low-density amorphous structure of InGaZnO4 at 4.75 grams per cubic centimetre, Zn atom (bonded to 4 O; 3.27 Å from the defect) at an O vacancy (charge +2; the missing O was bonded to 1 In and 2 Ga; nearest metals In at 2.5 Å, Ga at 2.6 Å, Ga at 2.8 Å, Zn at 3.3 Å and Zn at 3.3 Å) by r²SCAN (remark: such values missed their lab check; a learned potential made the glass) → ⁶⁷Zn quadrupole coupling C_Q (eQV_zz/h) 24.7 MHz, asymmetry parameter of the nuclear quadrupole interaction 0.86